Simulation summary

HSE06+D3(BJ) predicts that monoclinic TaSn₂S₃TeSe₂ (Cm) (remark: doubtful: the average over energy may be far from the value at the Fermi level itself, and can even change the other way) has a density of states within about 0.4 eV of the Fermi level of 0.215 states/eV per atom.
OFR2 gives Bi_Se (site 4 of 4) in trigonal Pt₃TeSSe₄ (P3m1) (1 out of 16) a density of states within about 0.4 eV of the Fermi level of 0.283 states/eV per atom.
r²SCAN+SOC gives hexagonal CaHgSn (P6₃mc) (remark: doubtful: it includes the strain energy of another functional's geometry) a formation energy of -0.65 eV per atom.
mBEEF gives the (112̄0) face of rhombohedral RbCrSe₂ (R3̄m) (5.7 Å thin film) a net magnetic moment of 0.75 μB per atom.
v2-sregTM predicts that the (100) face of tetragonal In₃Ga₂P₅ (I4̄m2) (6.0 Å thin film) has a calculated smallest direct gap of 0.918 eV.
SOGGA11 predicts that V_Na⁰ (site 1 of 2) in monoclinic Na₂ScCrSe₄ (P2/m) (supercell size: 32 atoms) (remark: doubtful: the moment doesn't fit the electron count, so bands are partly filled on this k-mesh) has a net spin moment of the cell of 11.29 μB and a largest spin moment on one atom of 2.882 μB.
r2SCAN gives Sn_Sc in wolframite-type ScTaO₄ (1 out of 4) a substitution energy of 7.04 eV.
HSE06 gives the (010) face of monoclinic Sr₂Ga₂Al (C2/m) (4.6 Å thin film) (remark: doubtful: it includes the strain energy of another functional's geometry) a surface energy of 0.68 J/m².
PET-OMat-S (machine-learned potential) predicts that V_Pb⁰ in trigonal PbSe (P3̄m1) (36-atom cell, Pb-rich growth conditions) has a formation energy of 1.50 eV.
r2SCAN gives Sb_Sn (site 1 of 2) in monoclinic Ge₃Sn₂SiN₈ (Pm) (1 out of 4) a lattice constant a of 8.067 Å, a lattice constant b of 3.159 Å, a lattice constant c of 8.018 Å, a mean distance from the doped site to its 4 nearest neighbours of 2.059 Å and a change in volume per atom of -0.917 %.
r²SCAN+rVV10 predicts that monoclinic Ba₆PtS₅ (C2/m) (remark: doubtful) has a hole mass (harmonic mean over directions) of 0.915 m_e.
rev-vdW-DF2 gives orthorhombic BaSeS (Cmcm) (remark: without LO-TO splitting) a highest zone-center phonon frequency of 345 cm⁻¹.
HISS gives a freestanding sheet of monoclinic Ti₂MnTe₆ (C2/m) (2-layer-thick film) (remark: doubtful: this k-mesh is coarse for a metal) a work function of 5.20 eV.
HSE06 gives Ge_Al in tetragonal Pd₃Al (I4/mcm) (1 out of 8) a substitution energy of 0.83 eV.
r2SCAN predicts that V_Al⁰ (site 1 of 4) in tetragonal CuAl₇ (P4/mmm) (supercell size: 32 atoms) has a mean outward shift of the defect site's first shell of neighbours of -0.044 Å and a largest shift of a host atom of 0.195 Å.
HSE06 gives Zn_Cu in trigonal Cu₂Al₃ (P3̄m1) (1 out of 12) a substitution energy of 1.18 eV.
BLYP predicts that hexagonal ZrCrAlC (P6̄m2) has a calculated band gap of 0.00 eV.
HISS predicts that Cu_In in epsilon-In₂S₃ (1 out of 12) has a calculated gap between filled and empty levels of 1.052 eV, a net spin moment of the cell of 2 μB and a largest spin moment on one atom of 0.576 μB.
r2SCAN gives V_Cu⁰ in monoclinic Ag₂CuAl (P2/m) (supercell size: 32 atoms) a density of states within about 0.4 eV of the Fermi level of 0.269 states/eV per atom.
rev-vdW-DF2 gives SbP3S6 (Pmc21) a formation energy of -0.18 eV per atom.
r²SCAN+rVV10 gives tetragonal RhPtPd₆ (P4/mmm) a density of states within about 0.4 eV of the Fermi level of 1.578 states/eV per atom.
DD-r²SCANH predicts that Fᵢ⁰ in rhombohedral SrGeF₆ (R3̄) (supercell size: 32 atoms) (remark: doubtful) has a calculated widest gap near the Fermi level of 9.227 eV.
r2SCAN gives Ta_Sc in cubic ScTiMn₄ (F4̄3m) (1 out of 4) (remark: doubtful) a density of states within about 0.4 eV of the Fermi level of 0.770 states/eV per atom, a spin polarisation near the Fermi level of 43.20 %, a net spin moment of the cell of 15.57 μB and a largest spin moment on one atom of 1.589 μB.
PBEsol gives orthorhombic LuNi (Pnma) a density of states within about 0.2 eV of the Fermi level of 0.641 states/eV per atom.
v2-sregTM predicts that cubic Sc₂Ni₆B (Fm3̄m) has a density of states within about 0.2 eV of the Fermi level of 0.706 states/eV per atom.
r2SCAN predicts that SrBiAs (Cmcm) has a lattice constant a of 4.528 Å, a lattice constant b of 18.49 Å, a lattice constant c of 4.410 Å, a density of 6.684 g/cm³, a mean distance to the nearest neighbour of 3.016 Å and a shortest distance between two atoms of 2.569 Å.
PBEsol predicts that the (100) face of tetragonal SrCa₂Ga₂ (I4/mmm) (9.7 Å thin film) has a calculated band gap of 0.00 eV.
r²SCAN+rVV10 predicts that rhombohedral Sc₂Ge₂Te₅ (R3m) has a density of states within about 0.4 eV of the Fermi level of 0.182 states/eV per atom.
HSE06 predicts that Cl_Se (next to 3 Cd and 1 Hg) in monoclinic Cd₃HgSe₂Te₂ (Pm) (1 out of 8) has a substitution energy of 0.11 eV.
r²SCAN+SOC gives the (100) surface of TaNb2C3 (P4/nmm) (6.3 Å film) a density of states within about 0.2 eV of the Fermi level of 0.404 states/eV per atom.
MACE-MPA-0 (machine-learned potential) predicts that monoclinic La₃Y₅O₁₂ (Pm) has a formation energy of -3.55 eV per atom.
r2SCAN predicts that the (100) face of orthorhombic HfPd₂Cu (Pmmn) (6.8 Å thin film) has a work function of 4.28 eV.